First-principles data

r2SCAN+D3(BJ) predicts that CTe₂ (Ibam, orthorhombic) (at 6 GPa) has a density of states within about 0.4 eV of the Fermi level of 0.348 states/eV per atom.

DFT (r2SCAN) predicts that CrRuP (Pnma) (at 2.5 GPa) has a longest distance from P to its first shell of neighbours of 2.653 Å and a change in volume of -1.299 %.

DFT-PBEsol gives Zn₂AlNS₂ (Cmc2₁, orthorhombic) a volume of 16.0 Å³ per atom.

DFT (LDA) gives YNiS3 (Pnma) (-3% biaxial strain in the (001) plane) a density of states within about 0.4 eV of the Fermi level of 0.536 states/eV per atom.

DFT-PBEsol gives LuAsSb (P4/nmm, tetragonal) a bulk modulus of 74 GPa.

SevenNet-l3i5 (machine-learned potential) gives TaAgCu₄ (F4̄3m, cubic) (remark: without LO-TO splitting) a highest zone-center phonon of 348 cm⁻¹.

rev-vdW-DF2 gives Ag₂WBr₆ (R3̄, rhombohedral) ((0001) biaxial strain, ε = +1.5%) a computed band gap of 0.00 eV.

HSE06+BSE gives C₆H₁₁NO₅ (P1, triclinic) (at 4 GPa) a binding energy of the lowest direct exciton of 2.740 eV, an energy of the lowest bright exciton of 4.901 eV and a refractive index at 589 nm with excitons of 1.716.